With PBEsol on HSE06 geometries, we obtain for the complex formed by a vacancy on the zinc sublattice and a vacancy on the oxygen sublattice in ZnO (charge +2, spin 1, about Cs symmetry, nucleus: Zn with 4 O at 1.93 to 2.00 Å, 2.0 Å from the atom with the most spin, mean of 2 alike) (remark: the isotropic part lacks core polarization) an a_iso(⁶⁷Zn) of -7.66 MHz and an axial hyperfine parameter b(⁶⁷Zn) (where A∥ = a + 2b) of -0.99 MHz. Calculations on the complex formed by substitutional zinc and substitutional zinc in Si (charge 0, spin 1, about D3d symmetry, nucleus: Zn with 3 Si at 2.38 Å and 1 Zn at 2.80 Å, part of the defect, 2.38 Å from the atom with the most spin, mean of 2 alike) with PBEsol on HSE06 geometries (remark: the ground state is unsure; probably depends on the cell's size; the isotropic part lacks core polarization) yield an a_iso(⁶⁷Zn) of -5.00 MHz and an axial hyperfine parameter b(⁶⁷Zn) (where A∥ = a + 2b) of -2.48 MHz. Calculations on Al on Zn's site next to a vacancy of Zn in InGaZnO4 (P2/m) (Ga and Zn ordered in rows, charge 0, spin 1/2, about C1 symmetry, nucleus: Zn with 4 O at 1.97 to 2.00 Å, 2.0 Å from the atom with the most spin) with PBEsol on HSE06 geometries (remark: this charge is never the stable one; the isotropic part lacks core polarization) yield an a_iso(⁶⁷Zn) of -13.9 MHz and an axial hyperfine parameter b(⁶⁷Zn) (where A∥ = a + 2b) of -1.50 MHz.